Task: estimate the DFT (r2SCAN) result for Li14P2N6O3 in P-3 (+2.4% biaxial strain in the (0001) plane).
Answer: electron band mass 0.64 m0